{"formula": "bixbyite Y2O3", "case": "point defect Hf_Y", "xc": "hybrid DFT (HSE06)", "donor level (0/+1) above Ev [eV]": 5.18, "donor level (0/+1) below Ec [eV]": 0.47, "acceptor level (−1/0) above Ev [eV]": 5.45, "acceptor level (−1/0) below Ec [eV]": 0.20}
{"formula": "Sr6ZrO8", "sg": "Fm-3m", "case": "point defect Li_Sr", "xc": "hybrid DFT (HSE06)", "transition level (−1/+1) above Ev [eV]": 0.94, "transition level (−1/+1) below Ec [eV]": 4.36}
{"formula": "chalcopyrite LiAlTe2", "case": "point defect Mg_Li", "xc": "r2SCAN+rVV10 with HSE06 band edges", "transition level (−1/+1) above Ev [eV]": 2.67, "transition level (−1/+1) below Ec [eV]": 0.42}
{"formula": "3R-CuGaO2", "case": "point defect Si_Ga", "xc": "DD-RSH-CAM", "remark": "further charges may be stable", "donor level (0/+1) above Ev [eV]": 3.10, "donor level (0/+1) below Ec [eV]": 0.07}
{"formula": "SrSc2O4", "sg": "Pnma", "case": "point defect Sr_Sc, 4c (0.07, 0.25, 0.39)", "xc": "r2SCAN with HSE06 band edges", "remark": "further charges may be stable", "acceptor level (−1/0) above Ev [eV]": 1.02, "acceptor level (−1/0) below Ec [eV]": 4.13}
{"formula": "Pr5Si2O8(SeO3)3F", "sg": "P-1", "case": "point defect V_O, Wyckoff position 2i (0.35, 0.69, 0.32)", "xc": "hybrid DFT (HSE06)", "remark": "further charges may be stable; 4f levels left out", "transition level (0/+2) above Ev [eV]": 3.51, "transition level (0/+2) below Ec [eV]": 2.07}
{"formula": "Cu2Ga2TeS3", "sg": "C2", "case": "Tm on Cu's site", "xc": "hybrid DFT (HSE06)", "remark": "further charges may be stable; 4f levels left out", "transition level (0/+2) above Ev [eV]": 1.00, "transition level (0/+2) below Ec [eV]": 0.77}
{"formula": "cristobalite-like BPO4", "case": "point defect Si_B", "xc": "hybrid DFT (HSE06)", "transition level (−1/+1) above Ev [eV]": 6.62, "transition level (−1/+1) below Ec [eV]": 2.89, "double acceptor level (−2/−1) above Ev [eV]": 8.36, "double acceptor level (−2/−1) below Ec [eV]": 1.16, "triple acceptor level (−3/−2) above Ev [eV]": 9.05, "triple acceptor level (−3/−2) below Ec [eV]": 0.46}